| Formula | Space group | Theory | Remark | AgAlO2–AgInO2 mixing energy (R-3m endmembers as reference) [meV atom⁻¹] |
|---|---|---|---|---|
| Ag2AlInO4 | C2/m | LDA (VWN) | doubtful: it includes the strain energy of another functional's geometry | 53.17 |